At the DFT (r2SCAN) level, the (001) face-centered cubic Yb surface (slab thickness = 16.1 Å) shows a surface energy of 0.5 J/m2.

According to DFT (PBE), the (100) surface of Cu2Sb in P4/nmm (10.1 Å film) has a mean distance to the nearest neighbour of 2.571 Å, a distance between the film's outermost nuclei of 8.249 Å and a shortest distance between two atoms of 2.499 Å.

According to vdW-DF-cx, a substitutional Sc impurity at the Ti site in Br1 P1 Ti1 in Pmmn, no. 59 (sublattice concentration 1/8) (remark: doubtful: the average over energy may be far from the value at the Fermi level itself, and can even change the other way) has a density of states within about 0.4 eV of the Fermi level of 0.268 states/eV per atom.

According to HSE06@PBE, the (010) Al2 As1 Ga2 P3 surface in Cm, no. 8 (slab thickness = 5.9 Å) has a computed smallest direct gap of 1.184 eV.

In the lab, CoSi2 (Fm-3m) shows a work function of 4.62 eV (polycrystal). At the DFT (PBE) level, the (110) fluorite-type CoSi2 surface (slab thickness = 5.7 Å) shows a work function of 4.9 eV.

According to SevenNet-0 (machine-learned potential), vacancy-ordered double perovskite Rb2SnCl6 in Fm-3m has a bulk modulus of 7 GPa.

According to DFT (r2SCAN), Hf3 Ni1 Si4 in Pm, no. 6 (remark: doubtful) has a β of the conventional cell of 100.0 °.

As measured, MgCuSn (F-43m) has a = 6.262 Å (MgAgAs type). At the DFT (PBE) level, MgCuSn in F-43m shows a lattice constant a of 6.249 Å, a density of 5.623 g/cm³, a mean distance to the nearest neighbour of 2.706 Å and a mean distance from Cu to its 8 nearest neighbours of 2.706 Å.

At the SevenNet-l3i5 (machine-learned potential) level, Ge4 Pd1 Pt3 in Pm, no. 6 shows a volume of 17 Å³/atom.

According to DFT-LDA, Mo2 Ni1 Pt4 Si5 in Pm, no. 6 has a density of states within about 0.4 eV of the Fermi level of 0.467 states/eV per atom.

According to DFT (PBE), HfZrSi2O8 in I-4m2 has a volume of 11 Å³/atom.

Experimentally, Pd (fcc, Fm-3m) has a mean surface energy of 2.1 J/m². At the DFT (PBEsol) level, the (111) fcc Pd surface (slab thickness = 4.5 Å) shows a surface energy of 1.7 J/m2.